DFT results

- ZnFeF5 in P-1: r2SCAN+U largest atomic moment 4.08 μB, magnetisation 0.00 T, lead of parallel spins over the best other order -36.3 meV per magnetic atom
- Ir<sub>2</sub>Au<sub>2</sub>Te<sub>5</sub> in P2<sub>1</sub>/m: r2SCAN+rVV10 density 10.94 g/cm³, energy above competing phases 34 meV/atom, cohesive energy 4.14 eV/atom, states at Fermi level 0.23 per eV per atom
- In<sub>2</sub>Ba<sub>3</sub>Sb<sub>4</sub> in Pnma, spin polarization neglected: r2SCAN meta-GGA density 5.53 g/cm³, cohesive energy 3.28 eV/atom
- Fe<sub>2</sub>O<sub>5</sub>P in C2/c, transition: Néel: r2SCAN+U fit to orders Curie-Weiss temperature by the fit to orders 120 K
- Ge<sub>3</sub>MoN<sub>3</sub> in P2<sub>1</sub>/c: r2SCAN meta-GGA net magnetic moment 0.00 μB/atom
- GaGdO<sub>2</sub> in R-3m: r2SCAN meta-GGA density 6.17 g/cm³, energy above competing phases 263 meV/atom, cohesive energy 5.66 eV/atom, states at Fermi level 0.07 per eV per atom
- AlC3N5 in Pmmn: r2SCAN+rVV10 theoretical least direct gap 2.14 eV
- InNaTe<sub>2</sub> in I-42d: r2SCAN+rVV10 density 4.39 g/cm³, energy above competing phases 23 meV/atom, cohesive energy 2.90 eV/atom
- Ti<sub>2</sub>SiS<sub>5</sub> in P-1: r2SCAN+rVV10 net magnetic moment 0.00 μB/atom
- SnZrMgO<sub>4</sub> in P2<sub>1</sub>/c: r2SCAN+rVV10 formation energy -2.82 eV/atom
- Ni<sub>4</sub>CoY in F-43m: r2SCAN meta-GGA formation energy -0.14 eV/atom
- ordered Rb<sub>0.5</sub>Li<sub>0.5</sub>NO<sub>3</sub> in P2<sub>1</sub>: HSE06 hybrid DFT theoretical least direct gap 5.36 eV
- Al<sub>4</sub>CrMo in Pmmm: r2SCAN meta-GGA largest atomic moment 3.05 μB, magnetisation 0.00 T, size of the spin polarisation at Fermi level 0.00 %
- GeNbSbO<sub>5</sub> in P2<sub>1</sub>: r2SCAN+rVV10 density 5.53 g/cm³, energy above competing phases 103 meV/atom, cohesive energy 5.54 eV/atom
- ScPdTe<sub>3</sub> in Cmcm: r2SCAN+rVV10 net magnetic moment 0.00 μB/atom
- Sr9LaNi5O20 in I4: r2SCAN+U bulk modulus 121 GPa
- Mn2Ga6P in P4/mmm: r2SCAN meta-GGA volume 17.4 Å³/atom
- AgNaF<sub>2</sub> in R-3m, (10-14) facet: r2SCAN meta-GGA ionization energy 5.62 eV
- YCa<sub>2</sub>Se in P4/nmm, compare: mixture: RPBE volume in RPBE 35.32 Å³ per atom, formation energy in RPBE -0.827 eV per atom
- InCuBi<sub>2</sub>O<sub>6</sub> in P-1: HSE06+D3 formation energy -1.10 eV/atom
- PdNbTa in P4/nmm: r2SCAN meta-GGA net magnetic moment 0.00 μB/atom
- BeO in F-43m: AFQMC on the volume (against r2SCAN) correction by AFQMC to the volume 1.5 %
- alpha-silver vanadium trioxide: r2SCAN+rVV10 theoretical band gap 1.98 eV
- magnesium selenide (MgSe) in Pm-3n: r2SCAN+rVV10 formation energy -1.33 eV/atom; vs measured: MgSe (NaCl type (B1), Fm-3m): formation enthalpy -272 kJ/mol (298 K)